Computed values

| crystal | system | functional | remark | O K-edge XANES onset energy at σ = 0.25 Mb [eV] | intensity-weighted mean energy of the O K-edge absorption (528–548 eV) [eV] | energy of the 1st of 2 peaks in the oxygen K-edge X-ray absorption spectrum [eV] | E_peak (O K-edge XAS, 2nd of 2 peaks) [eV] |
|---|---|---|---|---|---|---|---|
| low-density a-InGaZnO4 model with ρ = 5.53 g·cm⁻³ | O atom (of a hydroxyl; neighbours Zn at 1.96 Å (which has 5 O), Zn at 2.11 Å (5 O), In at 2.26 Å (5 O); H at 0.974 Å; 0.97 Å from the defect) at interstitial H (charge +1; as a hydroxyl; nearest metals Zn at 2.3 Å, Zn at 2.4 Å, In at 2.5 Å, Ga at 2.7 Å and Ga at 3.4 Å), broadened by 1 eV, energy scale aligned to the experimental peak of ZnO | LAK with a full core hole on r2SCAN geometries | such values missed their lab check; a learned potential made the glass | 533.83 | 539.32 | 536.8 | 539.6 |